Calculated properties

ordered In$_{0.4}$Ga$_{0.6}$As in Cm
functional: HSE06
calculated smallest direct gap: 0.831 eV
lab value: In0.4Ga0.6As (alloy, F-43m): band gap 0.9 eV (polycrystal, direct, n-type, extrapolated to 0 K, optical absorption)

SrWF6 in Fm-3m, started as Fm-3m
functional: BEEF-vdW
remark: doubtful: the average over energy may be far from the value at the Fermi level itself, and can even change the other way
density of states within about 0.2 eV of the Fermi level: 1.984 states/eV per atom